According to DFT (r2SCAN), B2In3Sb5 (C2/m, monoclinic) has an average B-site bond length (6 nearest neighbors) of 2.545 Å.

According to DFT (r2SCAN), B2N2SSc8Se3 (C2/m, monoclinic) has an average B-site bond length (6 nearest neighbors) of 2.389 Å.

At the DFT (r2SCAN) level, B3Hf2Nb2 (C2/m, monoclinic) shows an average B-site bond length (6 nearest neighbors) of 2.332 Å.